{"compound": "CaRh₂Ge₂", "space_group": "P4/nmm", "system": "neutral vacant calcium site (Va_Ca), relative to the pure elements, supercell of 30 atoms", "method": "HSE06", "remark": "doubtful: it includes the strain energy of another functional's geometry", "energy of formation [eV]": 3.37}
{"compound": "rhombohedral In₂O₃", "system": "iron incorporated on the indium sublattice (Fe_In), 1 out of 16", "method": "r2SCAN", "a-axis lattice constant [Å]": 5.482, "lattice parameter c [Å]": 14.51, "mean dopant–neighbour distance over the 6 closest atoms [Å]": 2.087, "relative change in volume per atom [%]": -1.275}
{"compound": "SrTiSb₂", "space_group": "R3̄m", "system": "(112̄0) face, 8.2 Å thin film", "method": "PBEsol", "surface energy γ [J/m²]": 0.75}
{"compound": "SrSnS₂", "space_group": "P2₁/m", "method": "HSE06", "a-axis lattice constant [Å]": 4.347, "b lattice parameter [Å]": 4.161, "lattice parameter c [Å]": 11.79, "density [g cm⁻³]": 4.216, "average distance from each atom to its closest neighbor [Å]": 2.789, "lattice parameter β (conventional cell) [°]": 92.12}
{"compound": "CoNi₃Al₂", "space_group": "P4mm", "system": "zinc incorporated on the aluminum sublattice (Zn_Al) (next to 4 Co and 4 Ni), 1 out of 8", "method": "MACE-MPA-0 (machine-learned potential)", "substitutional energy [eV]": 1.07}
{"compound": "ordered TiIn₀.₅Ga₀.₅", "space_group": "P4/mmm", "method": "v2-sregTM", "density of states within about 0.4 eV of the Fermi energy [states/eV per atom]": 0.735}
{"compound": "V3RhPt4", "space_group": "Amm2", "method": "PBEsol", "density of states within about 0.4 eV of the Fermi energy [states/eV per atom]": 0.985, "enthalpy of mixing ΔH_mix from the Amm2 end members V₃Rh₅ and V₃Pt₅ [meV/atom]": -36.18}
{"compound": "TlAlPo₂", "space_group": "I4/mcm", "system": "(101) face, 8.1 Å thin film", "method": "PET-MAD-S 1.6 (machine-learned potential)", "surface energy γ [J/m²]": 0.37}
{"compound": "Tl₂PtCl₅Br", "space_group": "I4mm", "system": "(100) face, 6.9 Å thin film", "method": "LDA", "ionisation energy [eV]": 7.01}
{"compound": "BSe", "system": "C substituting for B in a sheet, 1 in 32", "method": "HSE06", "conduction band minimum below the vacuum level [eV]": 3.02}
{"compound": "Fe₃Al₅", "space_group": "P4/mmm", "system": "neutral vacant iron site (Va_Fe) (site 1 of 2), 32-atom simulation cell, Al-rich chemical potentials", "method": "LDA", "remark": "doubtful: it includes the strain energy of another functional's geometry", "energy of formation [eV]": 0.87}
{"compound": "BaGeOsO₆", "space_group": "P312", "system": "(112̄0) face, 10.3 Å thin film", "method": "HSE06", "ionisation energy [eV]": 6.55}
{"compound": "Sn3GeS4Se4", "system": "As substituting for S (site 3 of 4) in a sheet, 1 in 12", "method": "HSE06", "WF [eV]": 6.45}
{"compound": "Mn₃Ru₃ZnP₄", "space_group": "P6̄m2", "system": "arsenic incorporated on the phosphorus sublattice (As_P) (9-fold site), 1 out of 12", "method": "r2SCAN", "a-axis lattice constant [Å]": 7.181, "lattice parameter c [Å]": 3.332, "mean dopant–neighbour distance over the 9 closest atoms [Å]": 2.541, "relative change in volume per atom [%]": 1.333}
{"compound": "In₂AuCoSb₂", "space_group": "R3̄m", "system": "(112̄0) face, 8.9 Å thin film", "method": "r2SCAN", "surface energy γ [J/m²]": 0.72}
{"compound": "YRh2GaSi", "space_group": "P4/nmm", "system": "Zr substituting for Y, 1 in 8", "method": "HSE06", "density of states within about 0.4 eV of the Fermi energy [states/eV per atom]": 0.339}
{"compound": "orthorhombic Ca₃Mn₂O₇", "space_group": "Cmc2₁", "system": "chromium incorporated on the manganese sublattice (Cr_Mn), 1 out of 8", "method": "PBEsol", "remark": "not the ground state; doubtful: the moment doesn't fit the electron count, so bands are partly filled on this k-mesh", "net spin magnetisation per cell [μB]": 22.79, "max. atomic spin moment m_s [μB]": 2.470}
{"compound": "La₂Cu₂GeSn", "space_group": "P6̄m2", "system": "(112̄0) face, 4.4 Å thin film", "method": "PET-MAD-S 1.6 (machine-learned potential)", "surface energy γ [J/m²]": 1.21}
{"compound": "TiCo₂Al₂", "space_group": "R3m", "system": "(112̄0) face, 6.9 Å thin film", "method": "PBEsol", "remark": "doubtful: the cells may differ in a second way, such as a distortion that only some of them made, so their differences needn't come from the stated change", "density of states within about 0.2 eV of the Fermi energy [states/eV per atom]": 1.005, "DOS spin polarization near E_F [%]": -17.99, "max. atomic spin moment m_s [μB]": 1.158}
{"compound": "In₈Ga₄Sb₅P₇", "space_group": "C2", "method": "r2SCAN", "m_e* [m0]": 0.04}
{"compound": "HfTi2Al2", "space_group": "P4/mbm", "system": "(100) surface, 3.7 Å film", "method": "r²SCAN+SOC", "WF [eV]": 4.10}
{"compound": "KZnB₃O₆", "space_group": "P1̄", "method": "r2SCAN", "calculated maximum gap around the Fermi energy [eV]": 5.127, "calculated electronic gap between occupied and empty levels [eV]": 5.127}
{"compound": "Fe₂Si", "space_group": "P3̄m1", "system": "aluminum incorporated on the iron sublattice (Al_Fe) (next to 3 Fe and 5 Si), 1 out of 24", "method": "PBEsol", "a-axis lattice constant [Å]": 3.896, "lattice parameter c [Å]": 4.813, "mean dopant–neighbour distance over the 8 closest atoms [Å]": 2.475, "relative change in volume per atom [%]": 1.432}
{"compound": "PdAuIn₄", "space_group": "P4/mmm", "system": "(101) face, 14.9 Å thin film", "method": "HSE06", "remark": "doubtful: it includes the strain energy of another functional's geometry", "surface energy γ [J/m²]": 0.75}
{"compound": "Cs₂AgAuCl₅F", "space_group": "Fmm2", "method": "HSE06", "remark": "doubtful: two programs disagree under PBEsol", "m_e* [m0]": 1.21}
{"compound": "Ag₂GaBSe₄", "space_group": "I4̄", "system": "mercury incorporated on the gallium sublattice (Hg_Ga), 1 out of 4", "method": "r2SCAN", "a-axis lattice constant [Å]": 5.862, "lattice parameter c [Å]": 10.39, "mean dopant–neighbour distance over the 4 closest atoms [Å]": 2.643, "relative change in volume per atom [%]": 1.656}
{"compound": "YTlSSe", "space_group": "P63mc", "system": "(11-20) surface, 4.0 Å film", "method": "HSE06", "average distance from each atom to its closest neighbor [Å]": 2.744, "film thickness measured between the outermost atomic centers [Å]": 2.355, "shortest interatomic distance [Å]": 2.577}
{"compound": "CoP₂O₇", "space_group": "C2", "system": "neutral vacant phosphorus site (Va_P), 30 atoms per supercell", "method": "HSE06", "calculated maximum gap around the Fermi energy [eV]": 1.007, "calculated electronic gap between occupied and empty levels [eV]": 0.992, "net spin magnetisation per cell [μB]": 6, "max. atomic spin moment m_s [μB]": 1.213}
{"compound": "Nb₂Sn", "space_group": "I4/mmm", "system": "(001) face, 13.6 Å thin film", "method": "MVS", "density of states within about 0.2 eV of the Fermi energy [states/eV per atom]": 0.845}
{"compound": "Na₂HgSnSe₄", "space_group": "I4̄", "system": "(100) face, 10.1 Å thin film", "method": "AM05", "calculated band gap [eV]": 1.75}
{"compound": "Ga₂Al₃PAs₄", "space_group": "R3m", "method": "HISS", "calculated band gap [eV]": 2.31}
{"compound": "VIr₃", "space_group": "Pm3̄m", "method": "HSE12s", "calculated band gap [eV]": 0.00}